Simulation summary

With SevenNet-0 (machine-learned potential), we obtain for CoRu₇ intermetallic (space group Fm3̄m) (remark: without LO-TO splitting) a highest Γ-point phonon frequency of 228 cm⁻¹.
Calculations on UNi₅ intermetallic (space group F4̄3m) (+4.5% biaxial strain in the (111) plane) with DFT-PBEsol (remark: without LO-TO splitting) yield a highest Γ-point phonon frequency of 393 cm⁻¹.
With rev-vdW-DF2, we obtain for CaGeCl4 (space group C2/m) (remark: without LO-TO splitting) a highest Γ-point phonon frequency of 260 cm⁻¹.
With DFT-PBEsol, we obtain for MgZn₂O₃ (magnesium zinc oxide) (space group I4̄m2) (-1% biaxial strain in the (110) plane) (remark: without LO-TO splitting) a highest Γ-point phonon frequency of 579 cm⁻¹.
With MACE-MPA-0 (machine-learned potential), we obtain for Rh₄NiPtAl₆ intermetallic (space group C2/m) (remark: without LO-TO splitting) a highest Γ-point phonon frequency of 328 cm⁻¹.
With rev-vdW-DF2, we obtain for Ga2TeSe (space group P63mc) (remark: without LO-TO splitting) a highest Γ-point phonon frequency of 285 cm⁻¹.
Calculations on Mg₃RhO₆ (magnesium rhodium oxide) (space group R3̄) with PET-OMat-S (machine-learned potential) (remark: without LO-TO splitting) yield a highest Γ-point phonon frequency of 684 cm⁻¹.
With MACE-MPA-0 (machine-learned potential), we obtain for ZnSnCl₆ (zinc tin chloride) (space group P312) (remark: without LO-TO splitting) a highest Γ-point phonon frequency of 303 cm⁻¹.
With DFT-PBEsol, we obtain for NaTiSe4 (space group P21/c) (+1% biaxial strain in the (010) plane) (remark: without LO-TO splitting) a highest Γ-point phonon frequency of 331 cm⁻¹.
Calculations on Cr₅NiSe₈ (chromium nickel selenide) (space group P2/m) with PET-OMat-S (machine-learned potential) (remark: without LO-TO splitting) yield a highest Γ-point phonon frequency of 266 cm⁻¹.
Calculations on TaCoAl₅ intermetallic (space group P4/mmm) with PET-OMat-S (machine-learned potential) (remark: without LO-TO splitting) yield a highest Γ-point phonon frequency of 372 cm⁻¹.
With rVV10, we obtain for C₄H₃N₃ (space group Pc) (at 3 GPa) (remark: without LO-TO splitting) a highest Γ-point phonon frequency of 3210 cm⁻¹.